NiGeTeO<sub>6</sub> (space group P-31c) by r²SCAN+U → crystallographic density D<sub>x</sub> 6.19 g/cm³, energy relative to competing phases 18 meV/atom
Ba<sub>4</sub>Ru<sub>6</sub>O<sub>19</sub> (space group I23) by DFT-r2SCAN → crystallographic density D<sub>x</sub> 5.81 g/cm³, energy relative to competing phases 8 meV/atom, cohesive energy 5.21 eV/atom
inverse spinel MgGa<sub>2</sub>O<sub>4</sub> (space group Imma) by DFT-r2SCAN → crystallographic density D<sub>x</sub> 5.35 g/cm³, energy relative to competing phases 6 meV/atom, cohesive energy 5.07 eV/atom [observed: MgGa2O4 (spinel, Fd-3m): density = 5.317 g/cm³ (single crystal, X-ray density)]
Zn3Mn9O16 (space group P-4m2) by r²SCAN+U → crystallographic density D<sub>x</sub> 5.13 g/cm³, energy relative to competing phases 0 meV/atom
Pd<sub>3</sub>Cu<sub>2</sub> (space group P4/mmm) by DFT-r2SCAN → crystallographic density D<sub>x</sub> 10.90 g/cm³, energy relative to competing phases 12 meV/atom, cohesive energy 4.10 eV/atom, density of states at the Fermi level 0.88 per eV per atom
NbSeS (space group P-3m1) by rev-vdW-DF2 → crystallographic density D<sub>x</sub> 5.54 g/cm³, energy relative to competing phases 27 meV/atom, density of states at the Fermi level 1.00 per eV per atom
NpCo<sub>2</sub>Ge<sub>2</sub> (space group I4/mmm) by DFT-r2SCAN → crystallographic density D<sub>x</sub> 10.22 g/cm³, energy relative to competing phases -45 meV/atom, cohesive energy 4.76 eV/atom, density of states at the Fermi level 0.51 per eV per atom
orthoferrite YbFeO<sub>3</sub> by DFT-r2SCAN → crystallographic density D<sub>x</sub> 8.40 g/cm³, cohesive energy 5.62 eV/atom [observed: density = 8.35 g/cm³ (orthorhombic)]
Na<sub>7</sub>Sr<sub>8</sub>Mn<sub>8</sub>CuH<sub>48</sub> (space group Imm2) by DFT-HSE06 → crystallographic density D<sub>x</sub> 2.88 g/cm³, energy relative to competing phases 27 meV/atom
Ag2CdSnTe2Se2 (space group Fmm2) by r²SCAN+rVV10 → crystallographic density D<sub>x</sub> 5.89 g/cm³, energy relative to competing phases 49 meV/atom, cohesive energy 2.98 eV/atom
TiGe (space group Fm-3m) by DFT-r2SCAN → crystallographic density D<sub>x</sub> 5.78 g/cm³, cohesive energy 4.82 eV/atom, density of states at the Fermi level 0.226 per eV per atom [observed: TiGe (orthorhombic, Pmm2): density = 5.86 g/cm³]
TlNi3S3 (space group R-3) by r²SCAN+rVV10 → crystallographic density D<sub>x</sub> 6.17 g/cm³, energy relative to competing phases 65 meV/atom, cohesive energy 4.16 eV/atom, density of states at the Fermi level 0.59 per eV per atom
NbTe<sub>5</sub> (space group P2<sub>1</sub>/m) by r²SCAN+D4 → crystallographic density D<sub>x</sub> 6.21 g/cm³, density of states at the Fermi level 0.377 per eV per atom
monoclinic Sc3AgN (space group C2/c) by DFT-r2SCAN → crystallographic density D<sub>x</sub> 4.97 g/cm³, energy relative to competing phases -28 meV/atom, cohesive energy 4.97 eV/atom, density of states at the Fermi level 0.81 per eV per atom
AgMg<sub>2</sub>GaTe<sub>4</sub> (space group I-42m) by DFT-r2SCAN → crystallographic density D<sub>x</sub> 4.75 g/cm³, energy relative to competing phases 13 meV/atom, cohesive energy 2.96 eV/atom
LiIrGa (space group P63/mmc) by DFT-r2SCAN → crystallographic density D<sub>x</sub> 11.64 g/cm³, energy relative to competing phases 46 meV/atom, cohesive energy 4.30 eV/atom, density of states at the Fermi level 0.32 per eV per atom